Calculated properties

LiTiRhPb in No. 216, pressure: 10 GPa; r2SCAN; unit cell dimension a: 6.215 angstrom; theoretical density: 10.09 g cm⁻³; ⟨dNN⟩: 2.691 angstrom; distance from lithium to the closest atom in its first coordination shell: 2.691 angstrom; maximum distance from Li to its first-shell neighbors: 2.691 angstrom; volume change: -6.502 %
V3W5 in P4/mmm; SCAN+rVV10; calculated Eg: 0.00 eV
SrMgGaAl2 in Imm2; SevenNet-l3i5 (machine-learned potential); lowest zone-center optical phonon frequency (negative if imaginary): 82.32 cm⁻¹
CsRbHOCl in No. 1; r2SCAN+D3(BJ) (remark: doubtful); directional harmonic mean hole mass ⟨1/mh*⟩⁻¹: 2.114 m₀
Hf2CuAs4 in No. 115; r2SCAN; E_f: -0.68 eV per atom
Ni5BiTe2 in No. 139; r2SCAN+rVV10; theoretical density: 8.992 g cm⁻³; ⟨dNN⟩: 2.518 angstrom; unit cell dimension a: 3.834 angstrom; c lattice constant: 19.03 angstrom; mean Bi-site bond distance (CN = 12): 2.664 angstrom
Sr2SnPbSi in No. 6, (010) biaxial strain, ε = -2.4%; r2SCAN; unit cell dimension a: 4.074 angstrom; lattice parameter b: 4.806 angstrom; c lattice constant: 7.956 angstrom; theoretical density: 5.832 g cm⁻³; ⟨dNN⟩: 2.934 angstrom; distance from lead to the closest atom in its first coordination shell: 2.659 angstrom
Cd2HgSeTe2 in Cm, +3.38% shear strain between [001] and [010]; HSE06 (remark: without LO-TO splitting); highest optical phonon frequency at Γ: 172 cm⁻¹
Li2TlAlSe4 in No. 82, (001) biaxial strain, ε = -2%; r2SCAN; unit cell dimension a: 5.828 angstrom; c lattice constant: 11.68 angstrom; theoretical density: 4.697 g cm⁻³; ⟨dNN⟩: 2.461 angstrom; distance from lithium to the closest atom in its first coordination shell: 2.516 angstrom; maximum distance from Li to its first-shell neighbors: 2.540 angstrom
WMo3Se4Te4 in No. 156; rVV10; lowest zone-center optical phonon frequency (negative if imaginary): 15.06 cm⁻¹
NiO2F in No. 20; RPA@r2SCAN; E_f: -0.71 eV per atom
Zr2CoRh in P4/mmm; HSE06; magnetization M: 0.40 μB per atom
IrNiCuAl3 in No. 99; AM05; atomic volume: 12.6 Å³/atom
CdYAuGa in No. 216; WC; E_f: -0.59 eV per atom
HfMo5Ge2 in No. 115; PBEsol; electrical resistivity at 300 K: 27.5 μΩ·cm
Na2AcLuTe4 in No. 10; r2SCAN+SOC; atomic volume: 34.0 Å³/atom